## Ti2HfCN2 (P3m1), niobium on the hafnium site, substituted fraction x = 1/4
r²SCAN results
lattice constant a: 3.094 Å
cell parameter along the c axis: 7.529 Å
average bond length at the dopant site (6 nearest neighbors): 2.228 Å
relative variation of the volume per atom: -0.781 %

## MgCd4ZnS6 (P3m1)
r²SCAN results
lattice constant a: 4.074 Å
cell parameter along the c axis: 20.05 Å

## PtCu2 (P21/m)
r²SCAN results
lattice constant a: 4.478 Å
b-axis lattice constant: 2.705 Å
cell parameter along the c axis: 6.425 Å
ρ_calc: 13.75 g/cm3
mean nearest-neighbor separation: 2.568 Å
lattice parameter β (conventional cell): 90.71 degrees

## In2Al3P2As3 (Cm)
LDA results
lattice constant a: 7.002 Å
b-axis lattice constant: 4.043 Å
cell parameter along the c axis: 16.70 Å

## ZrSn3S8 (R-3m)
r²SCAN results
lattice constant a: 7.385 Å
cell parameter along the c axis: 18.15 Å

## GeSi2N4 (P2_1/m), oxygen on the nitrogen site (site 1 of 4), substituted fraction x = 1/16
PBEsol results
lattice constant a: 7.801 Å
b-axis lattice constant: 2.963 Å
cell parameter along the c axis: 7.946 Å
average bond length at the dopant site (3 nearest neighbors): 1.888 Å
relative variation of the volume per atom: 1.711 %

## MnTe2 (Pa-3), As substituting for Te, 1 in 16
LDA results
lattice constant a: 6.191 Å
average bond length at the dopant site (3 nearest neighbors): 2.473 Å
relative variation of the volume per atom: -1.009 %

## TiGeSi (F222), As substituting for Si, 1 in 12
r²SCAN results
lattice constant a: 4.914 Å
b-axis lattice constant: 8.454 Å
cell parameter along the c axis: 8.647 Å
average bond length at the dopant site (10 nearest neighbors): 2.760 Å
relative variation of the volume per atom: 0.570 %